First-principles data

hybrid DFT (HSE06) predicts that silicon replacing arsenic in ordered KCaP0.5As0.5 (P4mm) (on 1 of 4 sublattice sites) (remark: doubtful: it includes the strain energy of another functional's geometry) has a substitution energy of 3.3 eV.